Calculations on CaMnF₄ (calcium manganese fluoride) (space group P4/nbm) with r²SCAN+U yield an average Bader volume per Ca atom of 11.1 Å³, an average Bader volume per Mn atom of 10.4 Å³ and an average Bader volume per F atom of 13.9 Å³.